First-principles data

When Er on Si's site in 4H-SiC (P63mc) (4H polytype, quasi-cubic (k) Si site, charge -1, no free-carrier scattering, 1e20 defects/cm³, averaged over directions) is calculated with r²SCAN + T-matrix and Boltzmann transport (remark: this method missed its lab check on dopants that give free carriers; the defect's scattering is probably a little low), the phonon thermal conductivity at 200 K is 177 W/mK, the phonon thermal conductivity at 400 K is 108 W/mK and the phonon thermal conductivity at 600 K is 80.1 W/mK.
When the initial uptake of (1-ethyl-1,4-cyclohexadiene)(ethylbenzene)ruthenium with no inhibitor on Cu2O(100) (native Cu oxide model, 5.6 bridging OH/nm²) vs. a-SiO2 (4.1 OH/nm²) (precursor supplied at 10 Pa) is calculated with transition-state theory on optB88-vdW//r²SCAN+rVV10 (no better than guessing on published processes) (remark: r2SCAN+rVV10 missed its lab check on sticking probabilities; first steps on ideal surfaces, not a film's selectivity; one patch of a glass that a learned potential made; the limits are for a further step that takes 1 s or no time; the reference surface relaxed to a lower form; the slab has a lower form; this approach missed its lab check on selectivity; uptake on SiO2 is rough; uptake on oxidised Cu may be too low), the lower bound on log₁₀(r_Cu,ox/r_SiO2) for oxidized Cu at 150 °C is -14.2, the lower bound on log₁₀(r_Cu,ox/r_SiO2) for oxidized Cu at 250 °C is -16.0, the lower bound on log₁₀(r_Cu,ox/r_SiO2) for oxidized Cu at 350 °C is -16.3, the upper estimate of the log10 relative uptake rate, surface-oxidized Cu versus SiO2, at 150 °C is -10.2, the upper estimate of the log10 relative uptake rate, surface-oxidized Cu versus SiO2, at 250 °C is -5.6 and the upper estimate of the log10 relative uptake rate, surface-oxidized Cu versus SiO2, at 350 °C is -3.6.
When [Ga(C2H7O7P2)(H2O)4]²⁺ in aqueous solution (octahedral, singlet, ligand bound by 2 phosphoryl O, protonated at alcohol O and phosphoryl O ×3; ligand, in any protonation state: 1-hydroxyethane-1,1-diphosphonate) is calculated with B3LYP-D4/C-PCM with 12 explicit outer waters, the average Ga–O(phosphoryl) bond length is 1.954 Å, the average Ga–O_w bond distance is 2.020 Å, the hydrogen-bond number N_HB (donor: solute, acceptor: outer waters) is 11 and the number of H-bonds accepted by the solute from the outer waters is 5.
When the etch step (*Si)2(*SiF)SiF + HF(g) → (*Si)2SiF2 + *SiHF (HF breaking the Si-Si dimer bond; doped with As; As in place of a subsurface Si, two bonds from the site) on Si(100)-(2×1), with one F on each dimer atom (1.18 nm² cell) is calculated with HSE06-D3(BJ)//r²SCAN+rVV10 (remark: r2SCAN+rVV10 missed its lab check on barriers; a state is metallic, and so sensitive to the k-mesh; for very heavy doping, and the dopant's effect is uncertain by about 0.1 eV; its electronic state is in doubt), the activation energy from the adsorbed state is 1.64 eV, the transition state energy E_TS referenced to the free reactants is 1.32 eV and the E_a,rev is 2.60 eV.
When Ge-doped polar orthorhombic ZrO2 (Pca2₁) with Ge on 6.25% of cation sites ((001)-oriented film at -2% biaxial strain, single Zr30Ge2O64 special quasirandom structure) is calculated with r²SCAN+rVV10, the V per cation is 32.91 Å^3, the average polar anion displacement relative to the fluorite structure is 0.260 Å and the (σ_xx + σ_yy)/2 with z along the plane normal, tensile positive is -8.8 GPa.
When MoCl5 adsorbed on a full inhibitor layer of benzotriazole (bound by benzotriazole + NH2* → C6H4N3* + NH3; 3.4 per nm²), less one molecule per cell, on a-Si3N4 slab terminated by NH2 (4.3 nm⁻²) and NH (4.3 nm⁻²) (1.16 nm² supercell) is calculated with transition-state theory on r²SCAN+rVV10 (remark: not checked against measurements; one patch of a glass that a learned potential made; the slab has a lower form; with estimated vibrations), the activation energy of non-dissociative desorption at 400 °C (Arrhenius) is 1.20 eV, the log10 of the frequency factor for molecular desorption in s⁻¹ at 400 °C is 19.1, the log10 of the rate coefficient for molecular desorption in s⁻¹ at 250 °C is 7.5, the log10 of the rate coefficient for molecular desorption in s⁻¹ at 400 °C is 10.1 and the log10 of the rate coefficient for molecular desorption in s⁻¹ at 550 °C is 11.7.
We ran r²SCAN+rVV10 on a free-standing (011) slab of polar orthorhombic (Pca21) Hf0.5Zr0.5O2 with 7 cation layers (P ∥ c, alternating Hf/Zr planes, unpassivated) (remark: not checked against measurements; it may have no barrier to the lower form; only metastable) and found that its cation interlayer distance d_1,2, counted from the positive polar face is 1.346 Å, its cation interlayer distance d_2,3, counted from the positive polar face is 2.045 Å, its cation interlayer distance d_3,4, counted from the positive polar face is 1.736 Å, its cation interlayer distance d_4,5, counted from the positive polar face is 1.772 Å, its cation interlayer distance d_5,6, counted from the positive polar face is 1.926 Å and its cation interlayer distance d_6,7, counted from the positive polar face is 1.522 Å.
We ran r²SCAN + T-matrix and Boltzmann transport on Au at the Al position in AlN (isotropic average, defect density 1e20 cm-3, +1 charge state, 3 unpaired spins, electron-phonon scattering not included) (remark: this method missed its lab check on dopants that give free carriers; leaves out scattering by the defect's spin or reorientation) and found that its κ_L (300 K, defect mass perturbation only) is 120 W/mK.
We ran rev-vdW-DF2//r²SCAN+rVV10 on the etch step CF4(g) → CF3 (on 1 O) + F (on 2 In) (CF4 breaking its C-F bond) on clean (111) face of In2O3 in the bixbyite structure (1.78 nm² surface cell) (remark: not checked against measurements) and found that its activation energy from the adsorbed state is 1.90 eV, its transition state energy E_TS referenced to the free reactants is 1.67 eV, its E_a,rev is 3.66 eV and its overall activation energy (maximum energy increase from any state to any subsequent state) is 1.90 eV.
We ran r²SCAN ΔSCF on r²SCAN+rVV10 geometries on an F atom (bonded to C; one of 3 alike) of intact adsorbed CF3 on clean (111) surface of iridium (adsorbed at an areal density of 0.98/nm²) (remark: its lab check passed, but had no case like this) and found that its E_B(F 1s) (E_F = 0, calibrated to one experimental line) is 685.55 eV.
We ran transition-state theory on rev-vdW-DF2//r²SCAN+rVV10 on MoCl5 adsorbed on a full inhibitor layer of tris(dimethylamino)(methyl)silane (bound by SiMe(NMe2)3 + H* → SiC5H15N2* + C2H7N; 1.4 per nm²), less one molecule per cell, on amorphous SiO2 with 4.1 OH per 100 Å² of surface (1.45 nm² supercell) (remark: not checked against measurements; one patch of a glass that a learned potential made; the slab has a lower form; with estimated vibrations) and found that its activation energy of non-dissociative desorption at 400 °C (Arrhenius) is 1.07 eV, its log10 of the rate coefficient for molecular desorption in s⁻¹ at 250 °C is 7.9, its log10 of the rate coefficient for molecular desorption in s⁻¹ at 400 °C is 10.3 and its log10 of the rate coefficient for molecular desorption in s⁻¹ at 550 °C is 11.7.
When the reaction Mo((CH3)3CN)(N(CH3)2)2* → Mo((CH3)3CN)(N(CH3)2)* + N(CH3)2* on Mo(321) is calculated with harmonic transition-state theory on r²SCAN+rVV10//rev-vdW-DF2 (remark: the same calculation in rev-vdW-DF2 missed its lab check on barriers), the log10 of the forward rate constant in s⁻¹ at 200 °C is 10.5, the log10 of the forward rate constant in s⁻¹ at 300 °C is 11.0 and the log10 of the forward rate constant in s⁻¹ at 400 °C is 11.3.
When gaseous GeF3Br (name: bromotrifluorogermane) is calculated with CCSD(T)//ωB97X-D3(BJ) (remark: not checked against measurements), the adiabatic ionization energy is 11.77 eV, the vertical EA is 0.37 eV, the adiabatic electron affinity E_ea is 1.69 eV and the vertical detachment energy of the anion is 3.59 eV.
When H_i in a-In-Zn-O (In:Zn = 1:3) (q = -1, hydroxyl site: O coordinated by Zn (2.00 Å), Zn (2.01 Å), In (2.24 Å), next O 1.62 Å away from H) is calculated with r2SCAN (remark: a learned potential made the glass; this method's wavenumbers just missed their lab check), the O-H stretching mode frequency (harmonic) is 2885 cm⁻¹, the O-H bond length is 1.006 Å and the q_Bader(H) is 0.61 e.
We ran r²SCAN+rVV10 + SOC on Zr_W + H adatom pair in a suspended 2H-WS2 monolayer (remark: the same atoms are lower as another defect; such values missed their lab check) and found that its (0/−) defect level above the top of the valence band is 0.53 eV, its (0/−) defect level below the bottom of the conduction band is 1.18 eV and its charge-state transition energy E(0/-1) on the absolute vacuum scale is -5.19 eV.
We ran r²SCAN+rVV10//rev-vdW-DF2 on Cr(C6H6)(CO)3(s) (molecular solid crystallizing in P21/m, primitive cell containing 2 formula units) (remark: the same calculation in rev-vdW-DF2 missed its lab check on differences between like compounds) and found that its E_sub (no ZPE or thermal corrections) is 110.0 kJ/mol and its subl. enthalpy (298 K) is 103.7 kJ/mol.
When gaseous ZnMe(CH2SiMe3) (name: methyl(trimethylsilylmethyl)zinc) is calculated with r²SCAN-D4//ωB97X-D3(BJ) (remark: not checked against measurements), the adiabatic ionization energy is 8.09 eV.
When Ta (Im-3m) (in uniaxial strain normal to (111), lateral lattice held) is calculated with PBEsol (remark: past the first instability in r2SCAN), the true stress at 45% elongation is 37.4 GPa, the true stress at 48% elongation is 37.2 GPa, the true stress at 51% elongation is 36.9 GPa and the true stress at 54% elongation is 36.3 GPa.
When gaseous In(allyl)Me⁻ (singlet, anion of: (allyl)(methyl)indium) is calculated with ωB97X-D3(BJ) (remark: a structure keeps a stray imaginary mode), the distance from the In centre to the nearest ligand C atom is 2.292 Å, the maximum In–C distance (central atom to ligand) is 2.877 Å and the C-In-allyl angle is 91 degrees.
We ran PBE0-D3(BJ)//ωB97X-D3(BJ) on the gas-phase dissociative electron attachment e⁻ + GaMe2(OPh) → GaMe2⁻ + OPh (remark: not checked against measurements) and found that its thermochemical onset at 0 K is 2.45 eV.
We ran RPBE on r²SCAN+rVV10 geometries on Sb adatom on free-standing 1H-MoS2 monolayer with a θ = 21.8° 5-7 tilt GB featuring S-S bonds (remark: the same calculation in r2SCAN+rVV10 missed its lab check) and found that its adsorption energy at the most stable site, relative to the isolated atom (positive = bound) is 0.16 eV, its saddle-point energy for permeation relative to the free atom is 1.33 eV, its ΔE_min (ref. adatom on pristine sheet) is -0.36 eV and its saddle-point energy for permeation through the sheet, relative to an adatom on the pristine sheet is 1.13 eV.
We ran LAK on r²SCAN geometries on a Ga atom (bonded to 5 O; 3.73 Å from the defect) at an O vacancy holding one H (charge +1; as H on metal; the missing O was bonded to 2 In, 1 Ga and 1 Zn; nearest metals In at 2.1 Å, In at 2.2 Å, Ga at 2.2 Å, Zn at 2.6 Å and Zn at 3.6 Å) in amorphous phase of In-Ga-Zn-O with 1:3:2 cation stoichiometry (remark: such values missed their lab check; a learned potential made the glass) and found that its ⁷¹Ga quadrupole coupling constant (C_Q) is 16.9 MHz.
When CHCHCHCCH on the Ni/Si-terminated NiSi(010) surface (b < a < c setting) is calculated with rev-vdW-DF2 (remark: this method missed its lab check), the ΔE_form (ref. CH4(g) and H2(g)) is 5.14 eV.
We ran ωB97M-V//ωB97X-D3(BJ) on the gas-phase dissociation NEt2⁺ (rearranged) → CH3CH2NCH2⁺ + CH3 (parent molecule: diethylaminyl radical) (remark: not checked against measurements) and found that its D(0 K) is 4.78 eV.